Calculated properties

ordered Hg₀.₆Zn₀.₄Te (space group I-4m2), uniaxial strain ε = -2.4% along [001]
functional: Stillinger-Weber (force field)
mean atomic volume: 31 Å^3/atom